r2SCAN+rVV10 gives Ca4PuSe5 (space group I4/mmm) a Pu 6d electron count per atom (filled states) of 2.1, a Pu 5f electron count per atom (filled states) of 5.7, a plutonium 5f band centre (filled states only, Fermi level at zero) of -0.70 eV, a Se 4p electron count per atom (filled states) of 5.2 and a selenium 4p band centre (filled states only, Fermi level at zero) of -4.04 eV.
r²SCAN predicts that Ag5Ca2Zn5 (space group Pmmm) has an Ag 4d electron count per atom (filled states) of 9.9, a silver 4d band centre (filled states only, Fermi level at zero) of -5.24 eV, a Zn 3d electron count per atom (filled states) of 10 and a zinc 3d band centre (filled states only, Fermi level at zero) of -7.58 eV.
r2SCAN+U predicts that Li2FeV(PO4)2(OH)2 (space group P-1) has a Fe 3d electron count per atom (filled states) of 5.6, a centroid of the occupied Fe 3d PDOS (E_VBM = 0) of -7.04 eV, a V 3d electron count per atom (filled states) of 3.1, a centroid of the occupied V 3d PDOS (E_VBM = 0) of -2.15 eV, a H 1s electron count per atom (filled states) of 0.3 and a centroid of the occupied H 1s PDOS (E_VBM = 0) of -7.07 eV.
r2SCAN+rVV10 gives Bi4InLa2 (space group P-4m2) a Bi 6s electron count per atom (filled states) of 1.7, a bismuth 6s band centre (filled states only, Fermi level at zero) of -11.06 eV, a Bi 6p electron count per atom (filled states) of 3.3 and a bismuth 6p band centre (filled states only, Fermi level at zero) of -2.60 eV.
r²SCAN predicts that AmClO (space group P4/nmm) has a Cl 3p electron count per atom (filled states) of 5.4 and a chlorine 3p band centre (filled states only, Fermi level at zero) of -3.95 eV.
r²SCAN gives La5Mg2Sn (space group I4/mmm) a Sn 5p electron count per atom (filled states) of 3.0 and a tin 5p band centre (filled states only, Fermi level at zero) of -1.68 eV.
r2SCAN+rVV10 predicts that Mg(BC4N4)2·2H2O (space group I-42d) has a N 2p electron count per atom (filled states) of 3.5, a centroid of the occupied N 2p PDOS (E_VBM = 0) of -1.77 eV, a H 1s electron count per atom (filled states) of 0.4 and a centroid of the occupied H 1s PDOS (E_VBM = 0) of -5.71 eV.
r²SCAN predicts that YMgPdIn (space group F-43m) has an In 5p electron count per atom (filled states) of 2.7 and an indium 5p band centre (filled states only, Fermi level at zero) of -2.19 eV.
r²SCAN gives PS3Sc8Te4 (space group R-3m) a Sc 3d electron count per atom (filled states) of 2.0, a scandium 3d band centre (filled states only, Fermi level at zero) of -2.94 eV, a P 3p electron count per atom (filled states) of 4.1, a phosphorus 3p band centre (filled states only, Fermi level at zero) of -3.76 eV, a Te 5s electron count per atom (filled states) of 1.7 and a tellurium 5s band centre (filled states only, Fermi level at zero) of -12.33 eV.
r²SCAN gives Mn3Pt12Si (space group P4/mmm) a Mn 3d electron count per atom (filled states) of 5.5, a manganese 3d band centre (filled states only, Fermi level at zero) of -2.89 eV, a Pt 5d electron count per atom (filled states) of 9.0, a platinum 5d band centre (filled states only, Fermi level at zero) of -3.56 eV, a Si 3p electron count per atom (filled states) of 2.6 and a silicon 3p band centre (filled states only, Fermi level at zero) of -5.64 eV.
r²SCAN gives AsNV3 (space group Cmcm) a N 2p electron count per atom (filled states) of 4.1 and a nitrogen 2p band centre (filled states only, Fermi level at zero) of -6.16 eV.
r2SCAN+rVV10 predicts that GeLa4P2 (space group Cmcm) has a La 5d electron count per atom (filled states) of 2.0, a La 4f electron count per atom (filled states) of 0.1, a lanthanum 4f band centre (filled states only, Fermi level at zero) of -1.80 eV, a Ge 4s electron count per atom (filled states) of 1.4, a germanium 4s band centre (filled states only, Fermi level at zero) of -7.58 eV and a Ge 4p electron count per atom (filled states) of 3.1.
r²SCAN predicts that Cd2NdPd (space group Cmcm) has a Nd 5d electron count per atom (filled states) of 2.6, a neodymium 5d band centre (filled states only, Fermi level at zero) of -2.14 eV, a Pd 4d electron count per atom (filled states) of 9.4, a palladium 4d band centre (filled states only, Fermi level at zero) of -3.21 eV, a Cd 4d electron count per atom (filled states) of 9.9 and a cadmium 4d band centre (filled states only, Fermi level at zero) of -9.01 eV.
r²SCAN gives BeSe2Zn (space group Pmc2_1) a Zn 3d electron count per atom (filled states) of 10, a centroid of the occupied Zn 3d PDOS (E_VBM = 0) of -6.52 eV, a Se 4p electron count per atom (filled states) of 4.8 and a centroid of the occupied Se 4p PDOS (E_VBM = 0) of -2.76 eV.
r2SCAN+U predicts that CaLaMnO6Ru (space group Pc) has a Ru 4d electron count per atom (filled states) of 5.6, a centroid of the occupied Ru 4d PDOS (E_VBM = 0) of -4.81 eV, an O 2p electron count per atom (filled states) of 5.0 and a centroid of the occupied O 2p PDOS (E_VBM = 0) of -3.88 eV.
r²SCAN predicts that FeIr4Ru3 (space group C2/m) has a Fe 3d electron count per atom (filled states) of 6.5, an iron 3d band centre (filled states only, Fermi level at zero) of -3.35 eV, a Ru 4d electron count per atom (filled states) of 7.2, a ruthenium 4d band centre (filled states only, Fermi level at zero) of -3.12 eV, an Ir 5d electron count per atom (filled states) of 7.8 and an iridium 5d band centre (filled states only, Fermi level at zero) of -3.86 eV.
r²SCAN predicts that CoPtGa2 (space group P4/mmm) has a Ga 4p electron count per atom (filled states) of 2.3 and a gallium 4p band centre (filled states only, Fermi level at zero) of -4.98 eV.
r²SCAN gives Au2LaPd5 (space group I4/mmm) an Au 5d electron count per atom (filled states) of 9.7 and a gold 5d band centre (filled states only, Fermi level at zero) of -3.90 eV.
r²SCAN gives Cu4Ga4La3 (space group Immm) a Ga 4s electron count per atom (filled states) of 1.2, a gallium 4s band centre (filled states only, Fermi level at zero) of -6.15 eV, a Ga 4p electron count per atom (filled states) of 2.4 and a gallium 4p band centre (filled states only, Fermi level at zero) of -2.16 eV.
r²SCAN gives RhZnGa (space group C2/m) a Ga 4p electron count per atom (filled states) of 2.3 and a gallium 4p band centre (filled states only, Fermi level at zero) of -4.36 eV.
r²SCAN predicts that Ba2InO6Ti (space group Fm-3m) has a Ba 5p electron count per atom (filled states) of 5.9, a barium 5p band centre (filled states only, Fermi level at zero) of -10.27 eV, an In 5s electron count per atom (filled states) of 0.5, an indium 5s band centre (filled states only, Fermi level at zero) of -5.11 eV, an In 5p electron count per atom (filled states) of 0.7 and an indium 5p band centre (filled states only, Fermi level at zero) of -3.16 eV.
r2SCAN+U predicts that CrO4Sn (space group C2/m) has a Cr 3d electron count per atom (filled states) of 3.9, a centroid of the occupied Cr 3d PDOS (E_VBM = 0) of -3.14 eV, a Sn 5s electron count per atom (filled states) of 0.6, a centroid of the occupied Sn 5s PDOS (E_VBM = 0) of -7.15 eV, a Sn 5p electron count per atom (filled states) of 0.8 and a centroid of the occupied Sn 5p PDOS (E_VBM = 0) of -4.64 eV.
r²SCAN gives Co2MgSn4 (space group R-3m) a Co 3d electron count per atom (filled states) of 8.1, a cobalt 3d band centre (filled states only, Fermi level at zero) of -1.34 eV, a Sn 5s electron count per atom (filled states) of 1.5, a tin 5s band centre (filled states only, Fermi level at zero) of -7.52 eV, a Sn 5p electron count per atom (filled states) of 2.8 and a tin 5p band centre (filled states only, Fermi level at zero) of -3.27 eV.
r²SCAN predicts that Ti6ZnIn (space group Pm-3) has a Ti 3d electron count per atom (filled states) of 3.0, a titanium 3d band centre (filled states only, Fermi level at zero) of -1.19 eV, a Zn 3d electron count per atom (filled states) of 9.9, a zinc 3d band centre (filled states only, Fermi level at zero) of -7.04 eV, an In 5s electron count per atom (filled states) of 1.2 and an indium 5s band centre (filled states only, Fermi level at zero) of -6.59 eV.